compound	case	theory	remark	quadrupole coupling C_Q of ¹¹⁵In [MHz]
amorphous InGaZnO4	In atom (bonded to 5 O; 3.91 Å from the defect) at an O vacancy (charge +2; the missing O was bonded to 1 Ga and 2 Zn; nearest metals Zn at 2.6 Å, Zn at 2.8 Å, Zn at 2.9 Å, Ga at 2.9 Å and Ga at 3.5 Å)	LAK on r2SCAN geometries	such values missed their lab check, which had only other elements; a learned potential made the glass; the sign means little, as η is near 1	-249